DFT results

FeTi2O2(PO4)2 (space group P21/c, no. 14); r²SCAN+U; elastic modulus c46: 20.2 GPa
La3Mg7Zn4 (space group C2/m); r2SCAN meta-GGA; elastic modulus c11: 84.4 GPa; elastic modulus c12: 16.9 GPa; elastic modulus c13: 34.1 GPa; elastic modulus c22: 92.2 GPa; elastic modulus c23: 38.5 GPa; elastic modulus c33: 65.4 GPa